Simulation summary

NaTiO2 (Fd-3m) by r2SCAN => ρ_calc 4.04 g/cm^3, ΔE vs. competing phases 32 meV/atom, crystal binding energy relative to isolated atoms 5.53 eV atom⁻¹
Rh2BaSb2(105) surface (I4/mmm, no. 139) by r2SCAN => work function 3.2 eV
Hg3CaBrF (P4/nmm, no. 129) by r2SCAN => E_f -1.6 eV atom⁻¹
SmRhIn (P-62m) by r2SCAN, from the optical spectrum => intraband plasma frequency 3.43 eV
WTa3N4 (P-6m2, no. 187), gap: HSE06 by an index that was given by hand (remark: with an index that was given by hand) => mask's best-focus shift between two pitches 5.5 nm, absorber thickness for OD = 3 at λ = 193 nm 56 nm, contrast of the reticle's dense line/space pattern 97.4 %, optical constant n of the film at a wavelength of 193 nm 2.10, optical constant k of the film at 193 nm 1.87
Na3AgMgTeO6 (C2) by r2SCAN => bulk modulus B0 91 GPa
MgScB4 (Cmmm, no. 65) by r2SCAN => ρ_calc 3.13 g/cm^3, crystal binding energy relative to isolated atoms 5.51 eV atom⁻¹, electronic density of states at the Fermi level N(EF) 0.14 per eV per atom
GaBiO3 (R3c, no. 161) by r2SCAN => maximum electromechanical coupling coefficient k_t² 39.6 %, maximum longitudinal piezoelectric coefficient d33 189.3 pC/N, maximum longitudinal piezoelectric stress coefficient 5.13 C m⁻², maximum effective transverse piezoelectric coefficient e31,f 9.04 C m⁻², maximum piezoelectric voltage constant g33 150.3 mV m/N, maximum energy harvesting figure of merit e31,f²/ε 96.0 GPa
V2Y5O12 (P-1, no. 2) by r2SCAN+U => shear modulus 78 GPa, Young's modulus 200 GPa
AlN (F-43m), temperature: 300 by Boltzmann equation in PET-MAD, on a structure that the potential relaxed and DFT didn't => isotropic average of the lattice thermal conductivity κl at 300 K from MLP-based BTE calculations 289.65 W/(m K), highest principal lattice thermal conductivity at 300 K from the Peierls–Boltzmann equation with a machine-learned force field 289.65 W/(m K), lowest directional lattice thermal conductivity at 300 K from the Boltzmann transport equation with a machine-learning interatomic potential 289.65 W/(m K), anisotropy factor κ_lat(max)/κ_lat(min) at T = 300 K from the BTE with MLIP force constants 1.00, isotropic average of κl at 300 K in the absence of isotopic disorder (MLFF-based Boltzmann transport calculation) 289.96 W/(m K), average phonon linewidth-to-frequency ratio at 300 K from the Boltzmann transport equation with a machine-learned interatomic potential 0.18 % [experiment: AlN (2H, P63mc): thermal conductivity 2.85 W/(cm K), or 285 W/(m K)]
Cr4C3N (P-6m2, no. 187) by r2SCAN => E_f -0.1 eV atom⁻¹
NOAsF6 (R3, no. 146) by r2SCAN+rVV10 => bulk modulus B0 18 GPa